Calculated properties

bare Si(100), with buckled dimers (p(2×2)), one impact of a neutral 50 eV Ne atom, incident along the normal, aimed at a point 0.1 Å from the highest Si atom, on a line that passes 0.10 Å from Si at the top and 1.82 Å from Si 1.4 Å below the top, slab at 0 K
functional: r2SCAN molecular dynamics
remark: the pseudopotentials make the closest collision's repulsion too low; the slab is thin for this impact; one trajectory, not a mean
max. Ne depth relative to the highest host atom (positive below, negative above): -0.70 Å